Calculated properties

Formula & Space group & System & Method & Result \\
\hline
anti-CdI2-type Ti2O & P-3m1 & - & GFN1-xTB (tight binding) & DOS near E$_{F}$ (about ±0.2 eV) 2.292 states/eV per atom; mean Fermi speed 0.798 10⁵ m/s \\
ordered Hf$_{0.5}$Ti$_{0.5}$N & Pmmn & - & LDA (VWN) & DOS near E$_{F}$ (about ±0.2 eV) 0.365 states/eV per atom \\
Zn$_{3}$RuCa$_{2}$ & R-3m & - & SG4 & DOS near E$_{F}$ (about ±0.2 eV) 0.527 states/eV per atom \\
Al$_{3}$Cu$_{3}$NbTi & P4mm & - & DFT-LDA & DOS near E$_{F}$ (about ±0.2 eV) 0.632 states/eV per atom \\
PdAu$_{5}$ & R32 & - & GGA-PBEsol & DOS near E$_{F}$ (about ±0.2 eV) 0.315 states/eV per atom \\
B2 PdAl & Pm-3m & - & DFT-LDA & DOS near E$_{F}$ (about ±0.2 eV) 0.309 states/eV per atom; mean Fermi speed 10.57 10⁵ m/s \\
InRh$_{2}$Ti & Fm-3m & - & DFT-LDA & DOS near E$_{F}$ (about ±0.2 eV) 0.921 states/eV per atom; mean Fermi speed 2.426 10⁵ m/s \\
ZrNiP & P63/mmc & - & DFT-LDA & DOS near E$_{F}$ (about ±0.2 eV) 0.567 states/eV per atom \\
AlNiP & F-43m & - & DFT-LDA & DOS near E$_{F}$ (about ±0.2 eV) 0.181 states/eV per atom; mean Fermi speed 4.925 10⁵ m/s; Hill-averaged shear modulus G$_{H}$ 51.78 GPa; Hill Young's modulus E$_{H}$ 140.1 GPa; elastic tensor component C$_{11}$ 196.3 GPa; elastic tensor component C$_{12}$ 140.1 GPa \\
NiMg$_{2}$N$_{2}$ & C2/m & under biaxial strain of +1.5% in the (001) plane & r²SCAN+rVV10 & DOS near E$_{F}$ (about ±0.2 eV) 0.138 states/eV per atom; E$_{strain}$ 4.221 meV atom⁻¹; mean in-plane stress (negative in compression) 3.735 GPa \\
ZnPb2Sn2Te5 & Imm2 & - & LAK & DOS near E$_{F}$ (about ±0.2 eV) 0.096 states/eV per atom \\
Al$_{3}$Ti & Pm-3m & under an applied pressure of 12 GPa & r2SCAN meta-GGA & DOS near E$_{F}$ (about ±0.2 eV) 0.509 states/eV per atom; mean Fermi speed 5.660 10⁵ m/s \\
HgBe$_{3}$S$_{4}$ & Cmmm & - & GGA-PBEsol & DOS near E$_{F}$ (about ±0.2 eV) 0.090 states/eV per atom \\
K2TiRuO6 & Fm-3m & - & WC & DOS near E$_{F}$ (about ±0.2 eV) 0.443 states/eV per atom \\
AlRu$_{3}$Mo$_{4}$ & P4/mmm & lattice parameters set to Ta$_{4}$Ru$_{3}$Al values & HSE06 hybrid DFT & DOS near E$_{F}$ (about ±0.2 eV) 0.602 states/eV per atom \\
CuNiZr$_{4}$ & Cmmm & - & r2SCAN meta-GGA & DOS near E$_{F}$ (about ±0.2 eV) 0.784 states/eV per atom \\